Simulation summary

Within a mean-field microkinetic model on optB88-vdW//rev-vdW-DF2 (worse than guessing on published processes), thermal ALD of Cu on Cu(111) from Cu(dmap)2, then NH3, then H2 (doses: 10 Pa for 2 s then 100 Pa for 10 s then 100 Pa for 10 s, with 5 s purges, dmap: 1-dimethylamino-2-propoxide) (remark: this model missed its lab check; the precursor already loosens a ligand as it lands; the model has no sink for the precursor's carbon, so any that stays limits growth; unlimited, CVD-like growth from an endless supply of gas) is found to have a net Cu growth per cycle at 100 °C of 88 atoms/nm², a net Cu growth per cycle at 200 °C of 8300 atoms/nm², a net Cu growth per cycle at 300 °C of 120000 atoms/nm² and a net Cu growth per cycle at 400 °C of 120000 atoms/nm².